Within r2SCAN+SOC, C8H8N2O4 (space group P-1) is found to have a valence-band spin splitting of 0.00 meV, a coefficient α of the SOC-induced valence-band spin splitting of 0.00 eV Å, a spin splitting ΔCB of 0.00 meV and a conduction-band spin-splitting constant α of 0.00 eV Å. Rb2HgCdF6 (space group Fm-3m) was studied in r2SCAN+SOC, where its valence-band spin splitting equals 0.00 meV, its coefficient α of the SOC-induced valence-band spin splitting equals 0.00 eV Å, its spin splitting ΔCB equals 0.00 meV and its conduction-band spin-splitting constant α equals 0.00 eV Å. Within r2SCAN+SOC, YCuMg14O16 (space group P4/mmm) is found to have a valence-band spin splitting of 0.00 meV, a coefficient α of the SOC-induced valence-band spin splitting of 0.00 eV Å, a spin splitting ΔCB of 0.00 meV and a conduction-band spin-splitting constant α of 0.00 eV Å. Within r2SCAN+SOC, AgIO2F2 (space group Cmcm) is found to have a valence-band spin splitting of 0.00 meV, a coefficient α of the SOC-induced valence-band spin splitting of 0.00 eV Å, a spin splitting ΔCB of 0.00 meV and a conduction-band spin-splitting constant α of 0.00 eV Å. SrCa2HgF8 (space group Pmmm) was studied in r2SCAN+SOC, where its valence-band spin splitting equals 0.00 meV, its coefficient α of the SOC-induced valence-band spin splitting equals 0.00 eV Å, its spin splitting ΔCB equals 0.00 meV and its conduction-band spin-splitting constant α equals 0.00 eV Å. RbAsBr4 (space group Cmcm) was studied in r2SCAN+SOC, where its valence-band spin splitting equals 0.00 meV, its coefficient α of the SOC-induced valence-band spin splitting equals 0.00 eV Å, its spin splitting ΔCB equals 0.00 meV and its conduction-band spin-splitting constant α equals 0.00 eV Å. C5H5NO2 (space group P212121) was studied in r2SCAN+SOC, where its valence-band spin splitting equals 0.00 meV and its spin splitting ΔCB equals 0.00 meV. RbNa2InBr6 (space group R3) was studied in r2SCAN+SOC, where its valence-band spin splitting equals 31 meV, its coefficient α of the SOC-induced valence-band spin splitting equals 0.14 eV Å and its spin splitting ΔCB equals 0.00 meV. Within r2SCAN+SOC, Na2Sn3Cl8 (space group C2/m) is found to have a valence-band spin splitting of 0.00 meV, a coefficient α of the SOC-induced valence-band spin splitting of 0.00 eV Å, a spin splitting ΔCB of 0.00 meV and a conduction-band spin-splitting constant α of 0.00 eV Å. Within r2SCAN+SOC, K2ScSi4O10F (space group I4/m) is found to have a valence-band spin splitting of 0.00 meV, a coefficient α of the SOC-induced valence-band spin splitting of 0.00 eV Å, a spin splitting ΔCB of 0.00 meV and a conduction-band spin-splitting constant α of 0.00 eV Å. NaCaBiCl6 (space group P-31c) was studied in r2SCAN+SOC, where its valence-band spin splitting equals 0.00 meV, its coefficient α of the SOC-induced valence-band spin splitting equals 0.00 eV Å, its spin splitting ΔCB equals 0.00 meV and its conduction-band spin-splitting constant α equals 0.00 eV Å. Within r2SCAN+SOC, Re3Se4Br (space group P21/c) is found to have a valence-band spin splitting of 0.00 meV, a coefficient α of the SOC-induced valence-band spin splitting of 0.00 eV Å, a spin splitting ΔCB of 0.00 meV and a conduction-band spin-splitting constant α of 0.00 eV Å.